First-principles data

Cs2LiRhF6 (space group P-3m1), -1% uniaxial strain along [11-20] / DFT-HSE06 (remark: doubtful) / m_e*: 5.85 mₑ
monoclinic ordered In0.3Ga0.1Al0.6As0.6Sb0.4 (space group No. 5) / DFT-r2SCAN / m_e*: 0.09 mₑ
orthorhombic Al1 Bi1 Ga2 N4 (space group No. 39) / DFT-r2SCAN / m_e*: 0.52 mₑ
4H-SiC (space group No. 186) / rMGGAC / m_e*: 0.35 mₑ [experimental value: electron mass = 0.36 m_e (4H, 300 K)]
monoclinic Cd1 Li2 S2 Se2 Si1 (space group No. 7) / DFT-PBEsol / m_e*: 0.22 mₑ
rhombohedral H1 Nb1 S1 Se1 (space group No. 160), -4.5% uniaxial strain parallel to [11-20] / TM (remark: doubtful) / m_e*: 0.65 mₑ
triclinic Nb2 O5 (space group No. 2), external pressure of 4 GPa / DFT (LDA) / m_e*: 1.02 mₑ [experimental value: Nb2 O5 (phase not stated) at ambient pressure: electron mass = 3 m_e (density-of-states)]
triclinic C22H12S4 (space group No. 2), external pressure of 2 GPa / r2SCAN+D3(BJ) (remark: doubtful: the cell isn't fully relaxed) / m_e*: 2.68 mₑ
tetragonal ordered Mg0.2Zn0.8S0.2Se0.8 (space group No. 119), lattice parameters set to CdZn4SSe4 values / DFT-r2SCAN / m_e*: 0.15 mₑ
triclinic C22H24O4 (space group No. 2) / DFT (LDA) / m_e*: 3.17 mₑ
orthorhombic C6H10N2O4 (space group No. 72), external pressure of 8 GPa / r2SCAN+D3(BJ) / m_e*: 2.20 mₑ
rhombohedral Be3 Hg1 S7 Zn3 (space group No. 160) / DFT-PBEsol / m_e*: 0.29 mₑ
rhombohedral Ca1 O8 Rb2 Se2 (space group No. 166), (0001) in-plane biaxial strain of -1.5% / DFT-r2SCAN / m_e*: 0.52 mₑ
orthorhombic Ba2 S3 Zn1 (space group No. 62), (001) in-plane biaxial strain of +1.6%, no out-of-plane cell relaxation / optB88-vdW / m_e*: 0.59 mₑ
rhombohedral As2 Cs2 Cu1 K1 Rb2 (space group No. 166), lattice parameters set to Cs2Rb2KCuSb2 values / DFT-HSE06 / m_e*: 0.18 mₑ
monoclinic ordered Ga0.75Al0.25As (space group No. 8) / DFT (LDA) / m_e*: 0.05 mₑ